Computed values

## WRe3Se2Te6 in #156
r2SCAN results
DOS within ~0.4 eV of EF: 0.392 states/eV per atom
spin polarization ratio near the Fermi energy: 60.20 %
maximum local spin moment: 0.903 μB

## SbGa4AlN6 in #156
r²SCAN+rVV10 results
remark: doubtful
DOS within ~0.4 eV of EF: 0.206 states/eV per atom

## Y2Zn17 in #166
LDA results
DOS within ~0.4 eV of EF: 0.230 states/eV per atom

## Ti6AlSiC4 in #187
LDA results
DOS within ~0.4 eV of EF: 0.309 states/eV per atom